Calculated properties

Pca2_1 HfO₂ (001) slab in vacuum (3 cation layers), bulk polarization along c, pristine surfaces by r2SCAN+rVV10 (remark: not checked against measurements; it may have no barrier to the lower form; only metastable) → eff. coordination no., cation layer 1 from the positive-polarization side 4.7, eff. coordination no., cation layer 2 from the positive-polarization side 6.1, eff. coordination no., cation layer 3 from the positive-polarization side 5.1
Pca2_1 ZrO₂ (111) slab in vacuum (3 cation layers), polarization along c, 1 F⁻ adsorbed on the positive surface and 1 O replaced by F on the negative surface per 46 Å² cell by r2SCAN+rVV10 (remark: not checked against measurements) → eff. coordination no., cation layer 1 from the positive-polarization side 5.8, eff. coordination no., cation layer 2 from the positive-polarization side 6.7, eff. coordination no., cation layer 3 from the positive-polarization side 5.8
Pca2_1 Hf₀.₅Zr₀.₅O₂ (111) slab in vacuum (5 cation layers), polarization along c, alternating Hf/Zr cation planes, biaxially strained by +3%, bare surfaces by r2SCAN+rVV10 (remark: not checked against measurements) → eff. coordination no., cation layer 1 from the positive-polarization side 5.4, eff. coordination no., cation layer 2 from the positive-polarization side 6.4, eff. coordination no., cation layer 3 from the positive-polarization side 6.4, eff. coordination no., cation layer 4 from the positive-polarization side 6.5, eff. coordination no., cation layer 5 from the positive-polarization side 5.4
unsupported (210) thin film of brookite-phase TiO₂ with 4 cation layers, Miller indices referred to a 9.2 × 5.4 × 5.1 Å cell, clean surface by r2SCAN+rVV10 (remark: not checked against measurements) → cation layer 1 effective coordination number (layers numbered from the surface, mean of top and bottom) 5.1, cation layer 2 effective coordination number (layers numbered from the surface, mean of top and bottom) 5.8